Task: estimate the DFT-r2SCAN result for the barium molybdenum nitride Ba<sub>2</sub>MoN<sub>3</sub> (space group Cmce).
Answer: real part of the dielectric function at 633 nm 3.9 and imaginary part of the dielectric function at 633 nm 1.7

Task: estimate the DFT-r2SCAN result for YNi<sub>2</sub>Zn<sub>5</sub> intermetallic (space group Immm).
Answer: average Bader charge of Y 1.71 e, average Bader charge of Ni -0.75 e and average Bader charge of Zn -0.04 e